Compound; Space group; Functional; Remark; Energy of mixing from Fr2AgBiCl6 and Fr2AgBiBr6 in the Fm-3m structure [meV/atom]
Fr2AgBiBr3Cl3; Fmm2; PET-MAD-S 1.6 (machine-learned potential); doubtful: the cell and its end members may not have kept one structure; 5.812